Calculated properties

reaction TiCp2* → Ti(cyclo[CCHCHCHCH])(Cp)* + H* on Si-terminated C49-TiSi2(021) (axes a < c < b) by rev-vdW-DF2 (remark: the surface itself rearranges) => C-H bond length in the transition state (breaking bond) 1.48 Å, ν‡ (magnitude of the imaginary frequency, fixed slab) 606 cm-1, net Bader charge on the adsorbate in the activated complex -0.06 e, ΔZPE‡ (forward) -0.17 eV
CH₃OH* → CH₂OH* + H* on EtCp-precovered Ir(211) (1.6 EtCp/nm²), slab cell with a surface area of 1.82 nm² by rev-vdW-DF2 (remark: the barrier may be too high, as the path starts above the reactants' lowest state) => C-H bond length in the transition state (breaking bond) 1.45 Å, ν‡ (magnitude of the imaginary frequency, fixed slab) 722 cm-1, net Bader charge on the adsorbate in the activated complex 0.01 e, ΔZPE‡ (forward) -0.15 eV